Simulation summary

formula	symmetry	functional	result
CaZn4O5	I4/mmm	PBEsol	enthalpy of formation -1.6 eV/atom
Pd₃AgCu₂	P4/mmm	r²SCAN	DOS within ~0.2 eV of EF 0.771 states/eV per atom; isotropically averaged Drude plasma energy 5.457 eV; Drude ħω_p (ab-plane component) 5.775 eV; product of resistivity and electron mean free path, averaged over directions 12.43 10⁻¹⁶ Ω m²; ρ0λ within the basal plane 10.84 10⁻¹⁶ Ω m²; ρλ product along [001] 17.59 10⁻¹⁶ Ω m²
K₂CaH₃F	Immm	AK13	me* 1.71 m0
MoCo2Au2	P-3m1	SevenNet-l3i5 (machine-learned potential)	polycrystalline shear modulus in the Voigt-Reuss-Hill approximation 43.14 GPa; polycrystalline Young's modulus (Hill) 120.5 GPa; elastic constant C11 285.0 GPa; elastic constant C12 190.3 GPa; elastic constant C13 138.7 GPa; elastic constant C33 248.6 GPa